Calculated properties

## an O vacancy with 2 N in place of 2 O beside it near the interface of amorphous Al2O3 on β-Ga2O3(-201), 1.1 Å into the amorphous Al2O3 from interface 1
HISS results
remark: one site in one model; one charge is only metastable; the glass itself may hold the carrier; the defect moves or rebonds away from this site; includes a wider rearrangement of the stack; the same calculation in HSE06 missed its lab check
ε(0/-2) − E_VBM(β-Ga₂O₃): 6.14 eV

## C on O's site with added H near the interface of amorphous SiO2 on β-Ga2O3(-201), 3.2 Å into the β-Ga2O3 from interface 1
HISS results
remark: one site in one model; a metastable level in HSE06; the passivant doesn't stay bonded at the defect; includes a wider rearrangement of the stack; an unsure charge correction; its depth differs with its charge; the same calculation in HSE06 missed its lab check
ε(+7/+5) − E_VBM(β-Ga₂O₃): 3.99 eV
ε(+5/+4) − E_VBM(β-Ga₂O₃): 5.15 eV